DFT results

At the r2SCAN level, a Si-on-Sb substitution (SiSb) in tetragonal Ni2CoSb [P4/mmm] (1/8 substitution) shows a substitution energy of -1.08 eV.

At the PBEsol level, a Ge-on-In substitution (GeIn) in tetragonal ordered In0.5Al0.5Bi [I-42d] (1/8 substitution) shows a substitution energy of 0.67 eV.

According to PBEsol, Al substituting for B in Rb2B2Se7 [P-1] (1 in 8) has a substitution energy of -1.36 eV.

According to HSE06, Ge substituting for P in AlPO4 [Cmcm] (1 in 8) has a substitution energy of 5.66 eV.

According to PET-OMAD-S (machine-learned potential), Au substituting for Hf in rock-salt HfC [Fm-3m] (1 in 16) has a substitution energy of 6.77 eV.

At the BEEF-vdW level, a Bi-on-Te substitution (BiTe) in tetragonal Hg4S2SeTe [I-42m] (1/4 substitution) shows a substitution energy of 1.12 eV.

According to HSE06, a Zr-on-W substitution (ZrW) (site 1 of 2) in orthorhombic CoRu5W2 [Amm2] (1/8 substitution) (remark: doubtful: it includes the strain energy of another functional's geometry) has a substitution energy of 0.01 eV.

According to PET-OMat-S+D3(BJ) (machine-learned potential), a Sn-on-Al substitution (SnAl) (site 2 of 2) in monoclinic Al2ScB3N6 [Cm] (1/6 substitution) has a substitution energy of 4.87 eV.

According to HSE06, a Hf-on-Zr substitution (HfZr) (5-fold site) in triclinic Zr4N3 [P-1] (1/16 substitution) (remark: doubtful: it includes the strain energy of another functional's geometry) has a substitution energy of 0.13 eV.

According to r²SCAN+D3(BJ)-ATM+SOC, Zr substituting for Ti in Ti2MoSb [P4/mmm] (1 in 16) has a substitution energy of 0.22 eV.

At the SevenNet-l3i5 (machine-learned potential) level, a Nb-on-Hf substitution (NbHf) in tetragonal Hf2Ge [I4/mcm] (1/16 substitution) shows a substitution energy of 0.43 eV.

According to optB86b-vdW, an As-on-P substitution (AsP) in rhombohedral Au3Na2KP2 [R-3m] (1/16 substitution) (remark: doubtful: it includes the strain energy of another functional's geometry) has a substitution energy of 0.06 eV.

According to r²SCAN+rVV10, a Tl-on-In substitution (TlIn) (site 1 of 2) in monoclinic PbIn2ThTe4 [P2/m] (1/8 substitution) has a substitution energy of -0.43 eV.

At the PET-OMAD-S (machine-learned potential) level, Hg substituting for Au in Mg2PdAu4Zn [P4/mmm] (1 in 16) (remark: doubtful: it relaxed to a cell whose proportions differ from the given one's by over 8%) shows a substitution energy of 0.45 eV.

At the SevenNet-l3i5 (machine-learned potential) level, an As-on-N substitution (AsN) (next to 3 Sc and 3 Zr) in rhombohedral Zr5Sc3N8 [R-3m] (1/16 substitution) shows a substitution energy of 3.56 eV.

At the LDA level, a Pt-on-Si substitution (PtSi) in chalcopyrite-type zinc silicon phosphide (1/10 substitution) (remark: doubtful: it includes the strain energy of another functional's geometry) shows a substitution energy of 1.55 eV.